{"formula": "bare NiSi(010), in the setting Pnma, whose b is the shortest axis", "case": "surface Si atom (bonded to 4 Ni and Si, and to Cl of the adsorbate; 0.1 Å above the adsorbate-free surface's top heavy atom; one of 2 alike) beside reacted WCl5 (split into Cl4W (on Ni and Si) and Cl (on Si)), coverage 0.89 per nm²", "xc": "r2SCAN+rVV10", "remark": "the thin slab distorts; the surface is metastable, as it has a lower form; other products may be lower", "smallest bond length d(Si–Ni) [Å]": 2.26, "distance from Si to its farthest bonded Ni neighbor [Å]": 2.44, "internuclear distance of the silicon-silicon bond [Å]": 2.46, "surface–adsorbate Si–Cl bond length [Å]": 2.08}